DFT results

LiNiSb₂ [P3̄m1, #164] was studied in DFT (r2SCAN), where its bulk modulus equals 49 GPa.

Within DFT (r2SCAN), triclinic Mg₂V₂O₇ is found to have a bulk modulus of 96 GPa.

Ca₇CuPt₂₄O₄₈ [Cmmm, #65] was studied in DFT (r2SCAN), where its bulk modulus equals 209 GPa.

Co16SnSi15 [Fm-3m] was studied in DFT (r2SCAN), where its bulk modulus equals 201 GPa.

Ag2TeO3 [P21/c] was studied in r2SCAN+rVV10, where its bulk modulus equals 55 GPa.

Within r2SCAN+U, RbVO₃ [Pbcm, #57] is found to have a bulk modulus of 29 GPa. In the lab, it shows a bulk modulus of 42.9 GPa (single crystal, linear P-V fit, diamond-anvil single-crystal XRD).

Within r2SCAN+U, HgZn₈Fe₃(PO₄)₈ [P1̄, #2] is found to have a bulk modulus of 115 GPa.

ZnTeO₄ [P2₁/c, #14] was studied in DFT (r2SCAN), where its bulk modulus equals 146 GPa.

CuCd₂GaS₄ [Pmn2₁, #31] was studied in DFT (r2SCAN), where its bulk modulus equals 69 GPa.

Within DFT (r2SCAN), RuSi₂ [Cmce, #64] is found to have a bulk modulus of 201 GPa.

Au₈In₃Sn [Cm, #8] was studied in DFT (r2SCAN), where its bulk modulus equals 85 GPa.

Within r2SCAN+rVV10, Ta₃In [P4/mmm, #123] is found to have a bulk modulus of 176 GPa.

LaMg₃Ir [Pnma, #62] was studied in r2SCAN+rVV10, where its bulk modulus equals 50 GPa.

Within DFT (r2SCAN), Ni3InN [Pm-3m] is found to have a bulk modulus of 203 GPa.

Within DFT (PBEsol), FeSi-type RuGe is found to have a bulk modulus of 197 GPa.

Ta₃Mo [Immm, #71] was studied in DFT (r2SCAN), where its bulk modulus equals 218 GPa.

Pt₃Au [R3̄m, #166] was studied in DFT (r2SCAN), where its bulk modulus equals 238 GPa.

Lu2Ir [Pnma] was studied in r2SCAN+rVV10, where its bulk modulus equals 91 GPa.

Pd7B3 [P63mc] was studied in DFT (PBEsol), where its bulk modulus equals 212 GPa.

MgZn2-type TbOs₂ was studied in DFT (r2SCAN), where its bulk modulus equals 226 GPa.

Within DFT (r2SCAN), BaAg₃Si [P4/nmm, #129] is found to have a bulk modulus of 62 GPa.

Within DFT (r2SCAN), Sc₄S₃ [Cmmm, #65] is found to have a bulk modulus of 93 GPa.

Within DFT (r2SCAN), FePtSb₄ [P2₁/c, #14] is found to have a bulk modulus of 92 GPa.

Within r2SCAN+rVV10, La₃Sb₂S [Fddd, #70] is found to have a bulk modulus of 64 GPa.